Calculations on CH<sub>3</sub> adsorbed on Ru(0001) precovered with 1.9 chd per nm² (1.59 nm² cell, chd: 1,3-cyclohexadiene) with rev-vdW-DF2 (remark: this method missed its lab check on clean surfaces) yield a binding energy to the surface (negative if bound) of -2.30 eV.